First-principles data

compound	space group	case	functional	calculated band gap [eV]	lab value
HfZrS4	P2/m	+2.25% shear strain between [010] and [100]	GW (G0W0 from PBE)	1.5	-
B1 AlN	-	-	GW (G0W0 from PBE)	6.0	AlN (hexagonal): band gap 6.2 eV (300 K, direct)
orthorhombic KAlHf$_2$S$_5$O	Amm2, orthorhombic	with the lattice vectors of RbAlHf$_2$S$_5$O	RPBE	1.2	-
orthorhombic CaSnZr$_2$O$_6$	Pmm2, orthorhombic	with the lattice vectors of SrSnZr$_2$O$_6$	WC	2.8	-